{"formula": "gas-phase DEA reaction e⁻ + WBr → W + Br⁻", "xc": "ωB97M-V//ωB97X-D3(BJ)", "remark": "not checked against measurements; a ground state's spin is unsure", "reaction threshold energy from thermochemistry at 0 K [eV]": 0.35}
{"formula": "the gas-phase dissociative ionization e⁻ + Hf(NH2)(NMe2)3 → Hf(NMe2)3 + NH2⁺ + 2 e⁻", "xc": "r2SCAN-D4//ωB97X-D3(BJ)", "remark": "not checked against measurements", "reaction threshold energy from thermochemistry at 0 K [eV]": 15.49}
{"formula": "electron-attachment-induced cleavage of vapor-phase ReO2H into neutral ReO2 and the atomic hydrogen anion", "xc": "ωB97M-V//ωB97X-D3(BJ)", "remark": "not checked against measurements; a ground state's spin is unsure", "reaction threshold energy from thermochemistry at 0 K [eV]": 2.57}
{"formula": "Ga(AsH3)⁻ formation by electron attachment to gas-phase GaH(AsH3) with loss of a neutral hydrogen atom", "xc": "r2SCAN-D4//ωB97X-D3(BJ)", "remark": "not checked against measurements", "reaction threshold energy from thermochemistry at 0 K [eV]": 2.10}